First-principles data

formula & case & functional & remark & result \\
\hline
α-Ga2O3 (R-3c) with Si on 3.12% of the Ga sites (1.3×10²¹ cm⁻³) & periodic array of neutral dopants, at the undoped r2SCAN lattice, no spin-orbit coupling & LAK on r2SCAN geometries & not checked against measurements & E$_{V}$(doped) − E$_{V}$(undoped) with the host cores aligned -0.013 eV; retained spectral weight at the valence band maximum (VBM) 95 %; Si share of the VB edge 0.0 %; E$_{C}$(doped) − E$_{C}$(undoped) with the host cores aligned -0.079 eV; unfolded spectral weight of the conduction band minimum 99 %; silicon character of the conduction band edge 1.1 % \\
GaP (F-43m) with Cd replacing 3.12% of the Ga atoms (7.7×10²⁰ cm⁻³) & neutral dopants in a periodic supercell, undoped r2SCAN lattice parameters, without SOC & LAK on r2SCAN geometries & not checked against measurements & E$_{V}$(doped) − E$_{V}$(undoped) with the host cores aligned 0.136 eV; retained spectral weight at the valence band maximum (VBM) 90 %; Cd share of the VB edge 3.9 %; E$_{C}$(doped) − E$_{C}$(undoped) with the host cores aligned 0.062 eV; unfolded spectral weight of the conduction band minimum 97 %; cadmium character of the conduction band edge 0.9 % \\
InN (P63mc) with C on 6.25% of the In sites (2.0×10²¹ cm⁻³) & periodic array of neutral dopants, at the undoped r2SCAN lattice, site symmetry m, no spin-orbit coupling & LAK on r2SCAN geometries & not checked against measurements; the host is distorted throughout the cell & E$_{V}$(doped) − E$_{V}$(undoped) with the host cores aligned 0.004 eV; retained spectral weight at the valence band maximum (VBM) 57 %; C share of the VB edge 0.1 %; E$_{C}$(doped) − E$_{C}$(undoped) with the host cores aligned -0.122 eV; unfolded spectral weight of the conduction band minimum 80 %; carbon character of the conduction band edge 0.9 % \\
P-4m2 GaAlAs$_{2}$ doped with 1.4×10²¹ cm⁻³ S (6.25% of the As sites) & ordered alloy, neutral dopants in a periodic supercell, undoped r2SCAN lattice parameters, without SOC & DFT-r2SCAN & not checked against measurements & E$_{V}$(doped) − E$_{V}$(undoped) with the host cores aligned -0.130 eV; retained spectral weight at the valence band maximum (VBM) 94 %; S share of the VB edge 2.1 %; E$_{C}$(doped) − E$_{C}$(undoped) with the host cores aligned -0.140 eV; unfolded spectral weight of the conduction band minimum 96 %; sulfur character of the conduction band edge 3.2 % \\
Bi-doped Si$_{3}$Ge (P-4m2, 3.12% of Ge sites substituted, 3.8×10²⁰ cm⁻³) & ordered alloy, neutral dopants in a periodic supercell, undoped r2SCAN lattice parameters, without SOC & DFT-r2SCAN & not checked against measurements & E$_{V}$(doped) − E$_{V}$(undoped) with the host cores aligned -0.014 eV; retained spectral weight at the valence band maximum (VBM) 100 %; Bi share of the VB edge 1.3 %; E$_{C}$(doped) − E$_{C}$(undoped) with the host cores aligned -0.127 eV; unfolded spectral weight of the conduction band minimum 89 %; bismuth character of the conduction band edge 7.3 % \\
C_N-doped cubic BN (F-43m) at 6.25% N-site occupancy (5.3×10^21 cm^-3) & neutral dopants in a periodic supercell, undoped r2SCAN lattice parameters, without SOC & TASK on r2SCAN geometries & not checked against measurements & E$_{V}$(doped) − E$_{V}$(undoped) with the host cores aligned 0.594 eV; retained spectral weight at the valence band maximum (VBM) 85 %; C share of the VB edge 15 %; E$_{C}$(doped) − E$_{C}$(undoped) with the host cores aligned 0.221 eV; unfolded spectral weight of the conduction band minimum 99 %; carbon character of the conduction band edge 2.0 % \\
P6₃mc phase of ZnO with 1.39% of its zinc atoms replaced by manganese (5.9×10²⁰ cm⁻³) & neutral dopants in a periodic supercell, undoped r2SCAN lattice parameters, without SOC & TASK on r2SCAN geometries & not checked against measurements & E$_{V}$(doped) − E$_{V}$(undoped) with the host cores aligned -0.034 eV; retained spectral weight at the valence band maximum (VBM) 86 %; Mn share of the VB edge 1.2 %; exchange splitting of the valence band maximum (minority minus majority spin) 0.039 eV; E$_{C}$(doped) − E$_{C}$(undoped) with the host cores aligned 0.019 eV; unfolded spectral weight of the conduction band minimum 99 % \\
crystalline GaSb (F-43m) containing 6.25 S_Sb impurities per hundred Sb sites (1.1×10²¹ cm⁻³) & neutral dopants in a periodic supercell, lattice constants fixed at the undoped r2SCAN+rVV10 values, without SOC & DFT-r2SCAN & not checked against measurements & E$_{V}$(doped) − E$_{V}$(undoped) with the host cores aligned -0.160 eV; retained spectral weight at the valence band maximum (VBM) 91 %; S share of the VB edge 2.0 %; E$_{C}$(doped) − E$_{C}$(undoped) with the host cores aligned -0.474 eV; unfolded spectral weight of the conduction band minimum 81 %; sulfur character of the conduction band edge 4.5 % \\